DFT results

H-atom loss on electron ionization of gaseous CoH(CO)4 (products: Co(CO)4⁺ + H + 2 e⁻) / B2GP-PLYP-D3(BJ)//ωB97X-D3(BJ) (remark: not checked against measurements; the double hybrid and the other functionals disagree; a ground state's spin is unsure) / thermodynamic threshold energy at 0 K: 11.60 eV
the gas-phase dissociative ionization e⁻ + Ru(allyl)Br(CO) → Ru(allyl)Br + CO⁺ + 2 e⁻ / B2GP-PLYP-D3(BJ)//ωB97X-D3(BJ) (remark: not checked against measurements) / thermodynamic threshold energy at 0 K: 16.40 eV
gas-phase dissociative ionization e⁻ + GeCl2(OMe2) → GeCl(OMe2) + Cl⁺ + 2 e⁻ / ωB97M-V//ωB97X-D3(BJ) (remark: not checked against measurements) / thermodynamic threshold energy at 0 K: 17.14 eV
the gas-phase dissociative ionization e⁻ + InMeEt → InEt + CH3⁺ + 2 e⁻ / PBE0-D3(BJ)//ωB97X-D3(BJ) (remark: not checked against measurements) / thermodynamic threshold energy at 0 K: 11.17 eV
gas-phase dissociative electron attachment e⁻ + SbH2(OiPr) → SbH2⁻ + OiPr / ωB97M-V//ωB97X-D3(BJ) (remark: not checked against measurements) / thermodynamic threshold energy at 0 K: 1.40 eV
gas-phase ion-pair formation e⁻ + PCl2(NHtBu) → PCl2⁻ + NHtBu⁺ (rearranged) + e⁻ / r2SCAN-D4//ωB97X-D3(BJ) (remark: not checked against measurements) / thermodynamic threshold energy at 0 K: 6.65 eV
the gas-phase dissociative ionization e⁻ + Si(vinyl)4 → Si(vinyl)3 + C2H3⁺ + 2 e⁻ / CCSD(T)//ωB97X-D3(BJ) (remark: not checked against measurements) / thermodynamic threshold energy at 0 K: 12.75 eV
dissociative electron attachment to gas-phase NiCl2(py) yielding Cl⁻ and NiCl(py), py: pyridine / B2GP-PLYP-D3(BJ)//ωB97X-D3(BJ) (remark: not checked against measurements) / thermodynamic threshold energy at 0 K: -0.67 eV
electron-induced loss of a singly charged chlorine cation from gas-phase MoSCl4 leaving neutral MoSCl3 and 2 free electrons / B2GP-PLYP-D3(BJ)//ωB97X-D3(BJ) (remark: not checked against measurements) / thermodynamic threshold energy at 0 K: 15.35 eV
the gas-phase ion-pair formation e⁻ + PHEt → PH⁻ + C2H5⁺ + e⁻ / B2GP-PLYP-D3(BJ)//ωB97X-D3(BJ) (remark: not checked against measurements) / thermodynamic threshold energy at 0 K: 9.88 eV
electron-attachment-induced fragmentation of vapor-phase WBr6 into WBr5⁻ and neutral Br / PBE0-D3(BJ)//ωB97X-D3(BJ) (remark: not checked against measurements) / thermodynamic threshold energy at 0 K: -1.95 eV
reaction Co(C2H4)2(g) + e⁻ → Co(C2H4)⁻(g) + C2H4⁺(g) + e⁻ / ωB97M-V//ωB97X-D3(BJ) (remark: not checked against measurements; unsure, as CCSD(T) disagrees; spin-contaminated; a ground state's spin is unsure) / thermodynamic threshold energy at 0 K: 11.51 eV
gas-phase dissociative ionization e⁻ + GeH3(OiPr) → GeH2(OiPr) + H⁺ + 2 e⁻ / r2SCAN-D4//ωB97X-D3(BJ) (remark: not checked against measurements) / thermodynamic threshold energy at 0 K: 16.94 eV
electron-attachment-induced cleavage of vapor-phase OsOCl2 into neutral OsCl2 and the atomic oxygen anion / ωB97M-V//ωB97X-D3(BJ) (remark: not checked against measurements; unsure, as CCSD(T) disagrees) / thermodynamic threshold energy at 0 K: 3.92 eV
electron-attachment-induced cleavage of vapor-phase AsH(SiH3) into neutral As(SiH3) and the atomic hydrogen anion / ωB97M-V//ωB97X-D3(BJ) (remark: not checked against measurements) / thermodynamic threshold energy at 0 K: 2.15 eV
the gas-phase ion-pair formation e⁻ + Ni(CO)3 → Ni(CO)2⁻ + CO⁺ + e⁻ / B2GP-PLYP-D3(BJ)//ωB97X-D3(BJ) (remark: not checked against measurements; the double hybrid and the other functionals disagree; spin-contaminated) / thermodynamic threshold energy at 0 K: 17.05 eV
gas-phase electron-impact dissociative ionization Ir(PF3) + e⁻ → Ir⁺ + PF3 + 2e⁻ / ωB97M-V//ωB97X-D3(BJ) (remark: not checked against measurements; a ground state's spin is unsure) / thermodynamic threshold energy at 0 K: 11.27 eV
electron-attachment-induced cleavage of vapor-phase TaF3(NH2) into neutral TaF2(NH2) and the atomic fluorine anion / PBE0-D3(BJ)//ωB97X-D3(BJ) (remark: not checked against measurements) / thermodynamic threshold energy at 0 K: 2.57 eV
Cl-atom loss on electron ionization of gaseous HfCl(OH) (products: Hf(OH)⁺ + Cl + 2 e⁻) / B2GP-PLYP-D3(BJ)//ωB97X-D3(BJ) (remark: not checked against measurements; the spin-orbit correction may lower a closed shell slightly too much) / thermodynamic threshold energy at 0 K: 11.68 eV
electron-induced loss of a singly charged hydrogen cation from gas-phase SnH3Cl leaving neutral SnH2Cl and 2 free electrons / B2GP-PLYP-D3(BJ)//ωB97X-D3(BJ) (remark: not checked against measurements) / thermodynamic threshold energy at 0 K: 16.65 eV
the gas-phase dissociative electron attachment e⁻ + Zr(NEtMe)4 → Zr(NEtMe)3⁻ + NEtMe / PBE0-D3(BJ)//ωB97X-D3(BJ) (remark: not checked against measurements) / thermodynamic threshold energy at 0 K: 3.60 eV
gas-phase dissociative electron attachment e⁻ + Ta(NtBu)(NEt2)2 → Ta(NEt2)2⁻ + NtBu / r2SCAN-D4//ωB97X-D3(BJ) (remark: not checked against measurements; a ground state's spin is unsure) / thermodynamic threshold energy at 0 K: 5.83 eV
the gas-phase dissociative ionization e⁻ + ZrCp2Me → ZrCp2 + CH3⁺ + 2 e⁻ / B2GP-PLYP-D3(BJ)//ωB97X-D3(BJ) (remark: not checked against measurements) / thermodynamic threshold energy at 0 K: 12.71 eV
electron-induced loss of a singly charged hydrogen cation from gas-phase C2H5Cl leaving neutral CH2ClCH2 and 2 free electrons, parent molecule: chloroethane / CCSD(T)//ωB97X-D3(BJ) / thermodynamic threshold energy at 0 K: 17.90 eV